First-principles data

Compound	Symmetry	Method	θ$_D$^el [K]	experiment
tetragonal SnSi$_5$	I-4m2	LDA	469.0	-
alpha-hafnium	-	PBEsol	240.0	Debye temperature = 256 K (hcp)